Computed values

Pt2Ni5Ga2 [C2/m]
functional: DFT (r2SCAN)
electronic density of states near the Fermi level (within about 0.2 eV): 1.076 states/eV per atom

NbTi [P4/nmm], (001)-oriented surface, 12.9 Å film
functional: DFT (r2SCAN)
electronic density of states near the Fermi level (within about 0.2 eV): 1.401 states/eV per atom

BiIn5Mg2 [Pbam], (100)-oriented surface, 6.8 Å film
functional: DFT (r2SCAN)
electronic density of states near the Fermi level (within about 0.2 eV): 0.357 states/eV per atom

Al2GaMg2 [P2/m], (100)-oriented surface, 13.0 Å film
functional: r2SCAN+D3(BJ)
electronic density of states near the Fermi level (within about 0.2 eV): 0.381 states/eV per atom

ZnAg2La [R-3m], (11-20)-oriented surface, 4.6 Å film
functional: hybrid DFT (HSE06)
electronic density of states near the Fermi level (within about 0.2 eV): 0.769 states/eV per atom

Al3Rh2Nb [P4/mmm], (110)-oriented surface, 4.2 Å film
functional: DFT (r2SCAN)
electronic density of states near the Fermi level (within about 0.2 eV): 0.414 states/eV per atom

AuSnBi2 [Pmmn], (100) surface, 5.9 Å film
functional: hybrid DFT (HSE06)
remark: doubtful
electronic density of states near the Fermi level (within about 0.2 eV): 0.417 states/eV per atom

NiNbGe [I4/mmm]
functional: HSEsol
electronic density of states near the Fermi level (within about 0.2 eV): 0.518 states/eV per atom

Ti6CN2 [P42/mnm], (001)-oriented surface, 13.7 Å film
functional: r2SCAN+D3(BJ)-ATM
electronic density of states near the Fermi level (within about 0.2 eV): 0.679 states/eV per atom

Bi2Ni3Te2 [C2/m], (110)-oriented surface, 11.3 Å film
functional: vdW-DF3-opt1
electronic density of states near the Fermi level (within about 0.2 eV): 0.565 states/eV per atom

Al2NiRh, film with its surfaces parallel to the (110) planes, about 12 Å thick, with Ti for the outermost Al
functional: hybrid DFT (HSE06)
remark: doubtful
electronic density of states near the Fermi level (within about 0.2 eV): 0.381 states/eV per atom

RhNi3Al4 [P4/mmm], (110) surface, 4.1 Å film
functional: DFT (r2SCAN)
remark: doubtful
electronic density of states near the Fermi level (within about 0.2 eV): 0.676 states/eV per atom